| crystal | symmetry | system | theory | mean density of states in a window of roughly ±0.4 eV centred on E_F [states/eV per atom] |
|---|---|---|---|---|
| Ni3Al5 | P4/mmm | neutral hydrogen at an interstitial site (H_{i}), 32-atom supercell | optB88-vdW | 0.333 |